DFT results

When an O atom (bonded to 1 In, 1 Ga and 2 Zn; 3.12 Å from the defect) at an O vacancy (charge 0; the missing O was bonded to 3 In and 1 Ga; nearest metals In at 1.6 Å, In at 2.2 Å, In at 2.5 Å, Ga at 2.6 Å and Zn at 3.4 Å) in a-InGaZnO4 (low density, 4.75 g/cc) is calculated with DFT-r2SCAN (remark: such values missed their lab check; a learned potential made the glass; the sign means little, as η is near 1), the C_Q(¹⁷O) is 2.67 MHz and the quadrupolar asymmetry parameter η_Q is 0.95.